Calculated properties

With phonons at Γ and the response to a field (r²SCAN), we obtain for Mg<sub>2</sub>Cd<sub>3</sub>TeS<sub>4</sub> (I-4m2) a DC dielectric constant specified in the AMSET settings of 8.4 and an effective polar-mode energy E<sub>po</sub> of 35 meV.
With phonons at Γ and the response to a field (r²SCAN), we obtain for RuSi2 (Cmce) a DC dielectric constant specified in the AMSET settings of 34.4 and an effective polar-mode energy E<sub>po</sub> of 51 meV.
Calculations on Mg2ZnO3 (Immm) (temperature: 300, bands: hse06, carriers: electrons, doping: 19) with phonons at Γ and the response to a field (r²SCAN) yield a DC dielectric constant specified in the AMSET settings of 13.2 and an effective polar-mode energy E<sub>po</sub> of 75 meV.
With phonons at Γ and the response to a field (r²SCAN), we obtain for CaBi<sub>4</sub>O<sub>9</sub> (P2/c) a DC dielectric constant specified in the AMSET settings of 25.5 and an effective polar-mode energy E<sub>po</sub> of 43 meV.
Calculations on Sr<sub>4</sub>Cu<sub>2</sub>O<sub>7</sub> (P2<sub>1</sub>/c) with phonons at Γ and the response to a field (r²SCAN+U) yield a DC dielectric constant specified in the AMSET settings of 14.0 and an effective polar-mode energy E<sub>po</sub> of 43 meV.
Calculations on LaAg<sub>3</sub>S<sub>3</sub> (R-3) with phonons at Γ and the response to a field (r²SCAN) yield a DC dielectric constant specified in the AMSET settings of 15.0 and an effective polar-mode energy E<sub>po</sub> of 31 meV.
Calculations on rucklidgeite (PbBi2Te4) (R-3m) with phonons at Γ and the response to a field (r²SCAN+rVV10) yield a DC dielectric constant specified in the AMSET settings of 87.9 and an effective polar-mode energy E<sub>po</sub> of 15 meV.
Calculations on Hg<sub>2</sub>CdS<sub>3</sub> (Cc) with phonons at Γ and the response to a field (r²SCAN+rVV10) yield a DC dielectric constant specified in the AMSET settings of 17.0 and an effective polar-mode energy E<sub>po</sub> of 24 meV.